{"compound": "ordered Hf0.5Ti0.5Ir3", "space_group": "#225", "method": "RPA@r2SCAN", "mixing enthalpy with respect to Pm-3m TiIr3 and Pm-3m HfIr3 [meV/atom]": 1.354}